DFT results

At the HSE06 level, substrate-free 1L 1T-SnS2 containing an intralayer B interstitial (remark: such sites, shapes and spins missed their lab check) shows a μ_spin, net, at charge +2 of 1 μ_B, a nearest-neighbor B–S distance in charge state +2 of 1.88 Å, a Bader (QTAIM) charge of the B atom, q = +2 of 1.29 e, a μ_spin, net, at charge +1 of 0.0 μ_B, a nearest-neighbor B–S distance in charge state +1 of 1.93 Å and a Bader (QTAIM) charge of the B atom, q = +1 of 1.03 e.
At the HSE06 level, near-interface N vacancy in Si3N4/Si(111) (a-Si3N4 side, 2.4 Å from interface 1, site with 3 Si nearest neighbors) (remark: one site in one model; the defect moves or rebonds away from this site; this method missed its lab check) shows an effective correlation energy U_eff at charge state 0 of -2.82 eV.
At the r²SCAN+rVV10 level, the band of the bend of CH bonded to two C and Ru (mixed with the C-C stretch of CH2 bonded to two C; the 7th highest in wavenumber of 7 such; 3 modes per cell) at the reacting site after the step Ru(chd)(CO)3 → Ru(chd)(CO)2* + CO (chd = 1,3-cyclohexadiene) on hydroxylated α-Al2O3(0001), with 15.3 bridging OH per nm² (1.4 nm² cell) (remark: such values missed their lab check in r2SCAN+rVV10; the product may have lower forms) shows an intensity-weighted ⟨ν̃_harm⟩ of 863 cm^-1 and an ω_harm (D in place of H) of 675 cm^-1.
According to DD-PBE0 on HSE06 geometries, a C-on-O substitution complexed with a Ti-on-Hf substitution in baddeleyite-type hafnia (charge +1, spin 1/2, on the O site with 3 Hf at a mean 2.08 Å, about C1 symmetry, nucleus: Hf with 6 O at 2.03 to 2.24 Å and 1 C at 2.68 Å, 2.68 Å from the atom with the most spin) (remark: hardly checked against measurements for such a metal; this charge is never the stable one; the isotropic part lacks core polarization) has an isotropic hyperfine coupling constant of ¹⁷⁷Hf of 10.6 MHz and an axial part (A∥ − A_iso)/2 of the ¹⁷⁷Hf hyperfine tensor of 1.73 MHz.
At the ωB97X-D3(BJ) level, the vapor-phase conversion of AlF3 and GeH4 into AlHF2 and GeH3F by exchange of ligands shows a ΔS_rxn at 298 K and 1 bar of 21.8 J/(mol K) and a ΔZPE_rxn of -0.7 kJ mol⁻¹.
At the RPBE + harmonic transition-state theory on rescaled r²SCAN geometries and vibrations level, interstitial H (H_i) diffusion in pentatitanium trisilicide in P6_3/mcm (excluding tunneling effects, slowest principal axis of D, parallel to the (001) plane) (remark: not checked against measurements) shows a log10 diffusivity (m²/s, T = 100 °C) of -24.2, a log10 diffusivity (m²/s, T = 400 °C) of -15.9, a log10 diffusivity (m²/s, T = 800 °C) of -12.1, a diffusion Ea (local Arrhenius slope, 400 °C) of 1.37 eV and a log₁₀[D₀/(m² s⁻¹)] at 400 °C of -5.6.
At the optB88-vdW on rev-vdW-DF2 geometries level, an ordered monolayer of the sulfonic acid C6H6O3S (R-SO3H → RSO3* + ½ H2, R = phenyl) on unmodified NiAl (110) surface (areal density 4.33 nm⁻², 2-molecule supercell) (remark: not checked against measurements) shows an energy of reaction per attached molecule starting from the unfunctionalised substrate and the gas (negative if downhill) of -2.08 eV.
At the r²SCAN+rVV10 level, the reaction H* + Br* → HBr(g) (recombinative desorption) at neighbouring atoms of two dimers in one row (Ge-H and Sn-Br) on otherwise H-covered Ge(001)-2×1 (2.56 nm² cell) (remark: this method missed its lab check on barriers; no saddle was found) shows a ΔE‡ of 2.36 eV and an overall energy barrier including desorption (largest rise from any state to a later one) of 2.36 eV.